First-principles data

When orthorhombic LiOH·H2O (space group C2221) is calculated with r2SCAN+rVV10, the calculated density is 1.59 g/cm³, the energy above the convex hull of competing phases is 13 meV atom⁻¹ and the E_coh is 3.76 eV/atom. Experimentally, LiOH(H2O) (monoclinic, C2/m) has a density of 1510 kg/m³, or 1.51 g/cm³ (298 K).
When triclinic Al4Zn4Mg4Ag3LiO16 (space group P1) is calculated with r2SCAN, the calculated density is 4.57 g/cm³, the energy above the convex hull of competing phases is 81 meV atom⁻¹ and the E_coh is 4.84 eV/atom.